DFT results

| Formula | Space group | Case | Method | Result |
|---|---|---|---|---|
| Pb2SeO4F2 | C2/c | (110) surface, 8.7 Å film | r2SCAN | computed minimum direct band gap 4.020 eV |
| RbTlIn₂I₄ | No. 10 | neutral antisite indium on the thallium sublattice, 32-atom cell | HSE06 | computed largest energy gap near the Fermi level 2.505 eV; computed energy of the lowest unoccupied state relative to the highest occupied state 2.505 eV |